DFT results

Compound & Space group & Functional & Remark & Bulk over shear modulus & Longitudinal sound speed [km/s] & Transverse sound speed [km/s] & Mean sound speed [km/s] & Debye temperature [K] & Minimum lattice thermal conductivity [W/(m K)] \\
\hline
CeAuSn & P6$_3$mc & DFT (r2SCAN) & - & 1.82 & 3.67 & 2.06 & 2.30 & 233 & 0.50 \\
ordered In$_{0.5}$Al$_{0.5}$F$_3$ & C2/m & r2SCAN+rVV10 & - & 1.71 & 4.92 & 2.82 & 3.14 & 410 & 1.1 \\
HfTaGe & P4/nmm & DFT (r2SCAN) & metallic, and in good metals electrons carry most of the heat & 2.43 & 4.45 & 2.30 & 2.57 & 291 & 0.73 \\
BaSrNi$_2$P$_2$ & P-3m1 & DFT (r2SCAN) & metallic, and in good metals electrons carry most of the heat & 1.95 & 5.00 & 2.76 & 3.08 & 332 & 0.77 \\
C$_{16}$H$_{14}$FeN$_6$S$_4$ & P-1 & r2SCAN+rVV10 & - & 2.63 & 4.13 & 2.07 & 2.33 & 304 & 0.89 \\
ordered LaMg$_{1.5}$Zn$_{1.5}$ & R3m & DFT (r2SCAN) & metallic, and in good metals electrons carry most of the heat & 1.63 & 4.32 & 2.51 & 2.78 & 291 & 0.64 \\
La$_4$RhSe$_2$S & P2/m & r2SCAN+rVV10 & metallic, and in good metals electrons carry most of the heat & 2.30 & 4.14 & 2.17 & 2.43 & 240 & 0.52 \\
LaAu$_4$Ga$_3$ & P4/mmm & DFT (r2SCAN) & metallic, and in good metals electrons carry most of the heat & 4.22 & 3.35 & 1.42 & 1.61 & 176 & 0.47 \\
Rb$_3$ZnBr$_5$ & Pnma & r2SCAN+rVV10 & - & 1.99 & 2.63 & 1.44 & 1.61 & 147 & 0.29 \\
LaGe & Cmcm & DFT (r2SCAN) & metallic, and in good metals electrons carry most of the heat & 1.62 & 4.32 & 2.52 & 2.79 & 277 & 0.58 \\
Rh$_2$AgSn$_2$ & P4/mbm & DFT (r2SCAN) & metallic, and in good metals electrons carry most of the heat & 2.92 & 4.58 & 2.22 & 2.49 & 285 & 0.74 \\
Gd$_4$Al$_4$O$_{11}$ & Pm & DFT (r2SCAN) & - & 1.62 & 6.72 & 3.91 & 4.34 & 584 & 1.7 \\
Y$_5$Ge$_2$Bi & I4/mcm & DFT (r2SCAN) & metallic, and in good metals electrons carry most of the heat & 1.68 & 4.29 & 2.47 & 2.74 & 273 & 0.57 \\
Si(NH$_3$)$_2$F$_4$·2NH$_3$ & Cmce & r2SCAN+rVV10 & - & 3.45 & 4.29 & 1.96 & 2.21 & 323 & 1.1 \\
Sr$_3$Pt$_3$Zn & Cmcm & DFT (r2SCAN) & metallic, and in good metals electrons carry most of the heat & 2.32 & 3.42 & 1.79 & 2.00 & 205 & 0.46 \\
Fe$_3$GaB & C2/m & DFT (r2SCAN) & metallic, and in good metals electrons carry most of the heat & 2.09 & 5.99 & 3.24 & 3.61 & 483 & 1.4 \\
BaYPuO$_6$ & P-31c & DFT (r2SCAN) & - & 2.41 & 4.37 & 2.26 & 2.53 & 289 & 0.73 \\
Cu6AuIn & P-6m2 & DFT (r2SCAN) & metallic, and in good metals electrons carry most of the heat & 3.68 & 4.25 & 1.90 & 2.14 & 269 & 0.79 \\
Sc$_3$MnGa$_3$ & C2/m & DFT (r2SCAN) & metallic, and in good metals electrons carry most of the heat & 1.57 & 5.58 & 3.27 & 3.63 & 404 & 0.94 \\
AgCuF$_4$ & I4/mcm & DFT (r2SCAN) & - & 3.50 & 4.07 & 1.85 & 2.08 & 266 & 0.79 \\
Ba$_4$Ir$_3$TaO$_{12}$ & R-3m & DFT (r2SCAN) & - & 2.63 & 4.96 & 2.49 & 2.79 & 346 & 0.96 \\
CoIn$_6$Sn$_2$ & P-62m & DFT (r2SCAN) & metallic, and in good metals electrons carry most of the heat & 4.24 & 2.95 & 1.25 & 1.42 & 146 & 0.37 \\
AgV$_6$O$_{15}$ & Cm & r2SCAN+U & metallic, and in good metals electrons carry most of the heat & 2.10 & 5.96 & 3.22 & 3.59 & 469 & 1.3 \\
Sr2Pd3PtGa4 & P-4m2 & DFT (r2SCAN) & metallic, and in good metals electrons carry most of the heat & 5.39 & 3.73 & 1.44 & 1.63 & 179 & 0.50 \\